[r2SCAN meta-GGA] ScPdZnGa in F-43m: distance between the nearest palladium and gallium atoms = 2.74 Å, distance between the nearest scandium and palladium atoms = 2.74 Å, distance between the nearest scandium and zinc atoms = 2.74 Å
[r2SCAN+rVV10] Sr5Ga2As6 in Pbam: distance between the nearest gallium and arsenic atoms = 2.48 Å, shortest As–As distance = 2.50 Å, distance between the nearest strontium and arsenic atoms = 3.11 Å